DFT results

VRhAu (space group I4mm, no. 107)
functional: vdW-DF-cx
remark: doubtful: it includes the strain energy of another functional's geometry
ΔEf: -0.2 eV atom⁻¹

O (oxygen) (space group I4/mmm, no. 139), at 6 GPa
functional: vdW-DF2
average volume per atom: 10 Å³ per atom